DFT results

At the r2SCAN+rVV10 level, Cu(001) on TiB(210) (FeB structure) shows an ideal work of separation (W_sep) of 3.78 J m⁻², a Wad (capped at 2γ_metal) of 3.78 J m⁻², a Young's contact angle of 29 deg and an interlayer distance at the interface of 1.61 Å.
At the r2SCAN+rVV10 level, Pd(110) (Fm3̄m)/NbTe₄(110) (P4/mcc) shows a separation work of 2.50 J m⁻², a shortest distance across the interface of 2.51 Å and a contact potential difference Φ(Pd) − Φ(NbTe₄) of 0.91 eV.